crystal, symmetry, case, functional, result
LaY3Sc4O12, Pm, -, hybrid DFT (HSE06), computed band gap E_g 6.2 eV
tetragonal iron(II) tantalate (110) surface, P42/mnm, -, DFT (r2SCAN), surface energy σ 1.0 J/m^2
rhombohedral BaLa2Ru, R-3m, -, DFT (r2SCAN), incompressibility 21 GPa
trigonal Al5Zn, P-3m1, -, vdW-DF3-opt2, average volume per atom 16 Å3/atom
orthorhombic molybdenum digermanide, -, -, DFT (r2SCAN), rms Fermi velocity 3.19 10⁵ m/s; plasma frequency along the a axis 1.26 eV; ω_p (E ∥ b) 1.30 eV; plasma frequency along the c axis 1.31 eV
Sr2RhGa, R3m, -, DFT (r2SCAN), "r2SCAN λ⟨ω²⟩ with spin-orbit correction where applied 43 meV²; ω_log (r2SCAN, with any SOC correction) 9.1 meV"
BaBAsO5, P3121, -, "AMSET without the carriers' screening of phonons (r2SCAN's bands fitted to HSE06's, with spin-orbit coupling)", "POP share of the total electron scattering rate at 900 K (pure crystal) 99 %; n-type power factor anisotropy at 900 K (AMSET, best-axis peak over worst-axis value at the same doping) 1.3; n-type PF_max at 900 K (AMSET, best axis) 2.0 μW/(cm K²); n-type electrical conductivity from AMSET at a carrier density of 10¹⁹ cm⁻³ and T = 900 K 6 S/cm; μ_n from AMSET at 900 K and 10¹⁹ electrons/cm³ 4 cm² V⁻¹ s⁻¹"
monoclinic Li2NiO4Ti, P2/m, -, r2SCAN+U, formation energy -2.4 eV per atom
hexagonal PrZn5, P6/mmm, gap: HSE06, "r2SCAN, with independent particles", thickness giving an optical density (OD) of 3 at a wavelength of 193 nm 56 nm; film RI at 193 nm 0.59; Im(ñ) of the film at 193 nm 2.09
rhombohedral Lu4O9Sr3, R3, -, DFT (r2SCAN), density 7.50 g/cm^3; decomposition energy (negative if stable) 53 meV atom⁻¹; cohesive energy 6.52 eV per atom
Sc3Bi2Se, Immm, -, DFT (r2SCAN), average volume per atom 25 Å3/atom
Hf3AlC2 MAX phase, P63/mmc, -, DFT (r2SCAN), "hyperbolic bandwidth 0.00 eV; metric chroma (C*) 1; L* value 73; a* (CIE 1976 L*a*b*) 0.00; b* (yellowness/blueness) 1; minimum principal-axis plasma energy ħω_p,min 1.89 eV"
orthorhombic CoFe5Ga2, Pbam, -, DFT (r2SCAN), average volume per atom 12 Å3/atom
defect chalcopyrite zinc thiogallate, -, -, evGW0, computed band gap E_g 4.2 eV
CsNaAg2Te2, C2/m, -, r2SCAN+rVV10, shear modulus 9 GPa; Young's modulus E 24 GPa
orthorhombic Nb2O10Ra5 (001) surface, Cmc21, -, DFT (r2SCAN), surface energy σ 0.5 J/m^2